Computed values

| Formula | Case | Method | Remark | Electric quadrupole coupling constant C_Q of the O-17 nucleus [MHz] |
|---|---|---|---|---|
| am-InGaZnO₄ | O atom (bonded to 1 In, 1 Ga and 2 Zn; 3.19 Å from the defect) at interstitial H (charge -1; as a hydroxyl; nearest metals In at 2.5 Å, Ga at 2.6 Å, Ga at 2.7 Å, In at 2.8 Å and Ga at 2.9 Å) | HSE06 on r2SCAN geometries | such values missed their lab check; a learned potential made the glass; metals trap two of the electrons, and in HSE06 such forms are almost never as stable as charge +1; the sign means little, as η is near 1 | 4.10 |